First-principles data

compound & symmetry & theory & vacuum work function [eV] \\
\hline
SrCu4As3(101) surface & P4/mmm & r2SCAN & 3.0 \\
Ti8NbGa2SbH3(001) surface & P4/mmm & r2SCAN & 4.0 \\
full-Heusler Co2MnSi(331) surface & - & r2SCAN & 4.3 \\
Mg3PbO(221) surface & Pm-3m & r²SCAN+rVV10 & 4.1 \\